Within r²SCAN+rVV10//rev-vdW-DF2, the reaction SiH2Cl2* → SiH2Cl* + Cl* on Mo(111) (remark: not checked against measurements) is found to have a reaction energy with each species adsorbed separately of -2.46 eV.
Within rev-vdW-DF2, CHOH* → COH* + H* on Rh(211) (remark: not checked against measurements) is found to have a reaction energy with each species adsorbed separately of -0.41 eV.
CH₃CH₂NHCH₃* → CH₃CHNHCH₃* + H* on Ni/Si-terminated NiSi(111) was studied in r²SCAN+rVV10//rev-vdW-DF2 (remark: not checked against measurements), where its reaction energy with each species adsorbed separately equals -0.43 eV.
The reaction O-H* + Si3H8 → O-SiH2(SiH3)* + SiH4 on methyl-terminated amorphous SiO₂ with residual OH (2.8 Si-CH₃ and 1.4 OH per nm²), a model of SiOCH (slab cell with a surface area of 1.45 nm²) was studied in ωB97M-V//r²SCAN+rVV10 (remark: not checked against measurements; one patch of a glass that a learned potential made; the slab may have a lower form), where its adsorbed-product state energy with respect to the isolated reactants equals -1.39 eV, its reaction energy between isolated reactants and isolated products equals -1.22 eV and its ΔE_des (gaseous product) equals 0.17 eV.
dissociation of adsorbed Ir(cyclo[CCHCHCHCH])(CH₂CHCHCH₂) into Ir(CH₂CHCHCH₂)* and cyclo[CCHCHCHCH]* on Ir(211) was studied in rev-vdW-DF2 (remark: this method puts whole depositions too far uphill), where its reaction energy with each species adsorbed separately equals 0.13 eV.
Within optB88-vdW//rev-vdW-DF2, the reaction RuF5* + SiCl3* → RuF4* + SiCl3F* on Ru/Si-terminated CsCl-type RuSi(110) (remark: this method puts whole depositions too far uphill) is found to have a reaction energy with each species adsorbed separately of -0.10 eV.
The reaction SiH4(g) + Cl* → SiH3* + HCl(g) (exchange with a surface group; the two bonds swap partners) at a surface Si atom on Cl/Si(001)-(2×1) (lateral cell area of 2.36 nm²) was studied in RPBE//r²SCAN+rVV10 (remark: not checked against measurements; other bonds change too), where its energy of the separated products relative to the separated reactants equals 0.68 eV and its reaction energy from separated reactants to adsorbed products, before desorption equals 1.57 eV.
Within rev-vdW-DF2, CH₂CNHCH* → CH₂CNHC* + H* on Ru(0001) (remark: not checked against measurements) is found to have a reaction energy with each species adsorbed separately of -0.26 eV.
The reaction Hf(NMe2)4 → C8H23HfN4* + H* (by C-H scission; Hf(NMe2)4 = tetrakis(dimethylamido)hafnium) at a full inhibitor layer of acetylacetone (enol) (bound by Hacac → C5H7O2* + H*; 2.6 per nm²) on bare C54-TiSi2(001) (1.57 nm² cell) was studied in optB88-vdW//r²SCAN+rVV10 (remark: not checked against measurements; other bonds change too; the slab has a lower form), where its adsorbed-product state energy with respect to the isolated reactants equals -0.53 eV.
the reaction Al(CH3CH(CH2)CH3)3* + Ti(N(CH3)2)2Cl2* → Al(CH3CH(CH2)CH3)3Cl* + Ti(N(CH3)2)2Cl* on Al-terminated γ-TiAl(110) was studied in rev-vdW-DF2 (remark: this method puts whole depositions too far uphill), where its reaction energy with each species adsorbed separately equals 0.06 eV.
Within rev-vdW-DF2, the surface reaction Al(CH₃)₂BrCl(ads) + ScBr₂(ads) → Al(CH₃)BrCl(ads) + Sc(CH₃)Br₂(ads) on Al/Sc-terminated Al₃Sc(111) (remark: this method puts whole depositions too far uphill) is found to have a reaction energy with each species adsorbed separately of -0.49 eV.
The etch step *W + *Cl → WCl(g) (the W is an adatom, and takes Cl from the terrace) on Cl-covered W(110) (0.9 Cl atoms per nm² on the terrace) (A = 1.13 nm² per surface cell) was studied in r²SCAN+rVV10 (remark: not checked against measurements), where its energy of reaction to the adsorbed products, desorption energy not included equals 0.36 eV and its reaction energy with the product kept adsorbed in its lowest-energy geometry found equals 0.05 eV.
Within r²SCAN+rVV10, the ligand transfer O* + NbF5 → O-NbF4* + F*, which hands F to a top Al atom (originally bonded to 3 O) on bare a-Al₂O₃ (A = 1.11 nm² per surface cell) (remark: not checked against measurements; one patch of a glass that a learned potential made) is found to have a product energy with respect to the separated reactants of -2.68 eV and an energy change of reaction from isolated reactants to product, best site found of -3.33 eV.
The reaction Si-O + H2O → Si-OH + H-O of one molecule with one Si-O bond in SiO₂ (amorphous, Si:OH = 6:1, model formula Si₃₆O₇₅H₆) (3 typical bonds, averaged) was studied in r²SCAN on r²SCAN+rVV10 geometries (remark: the same calculation in r2SCAN+rVV10 missed its lab check on reaction energies; the glass is a bond-switching model), where its product-state energy with the free molecule plus empty glass as the zero of energy (negative = more stable) equals 0.31 eV.
Within r²SCAN+rVV10//rev-vdW-DF2, the reaction CH3NH2* → CH2NH2* + H* on N/Ti-terminated TiN(100) (remark: not checked against measurements) is found to have a reaction energy with each species adsorbed separately of 0.87 eV.
Within optB88-vdW//rev-vdW-DF2, the reaction Si3H8* + Br* → SiH3SiH2SiH2* + HBr* on Si-terminated tetragonal MoSi2(112) (remark: not checked against measurements) is found to have a reaction energy with each species adsorbed separately of 0.68 eV.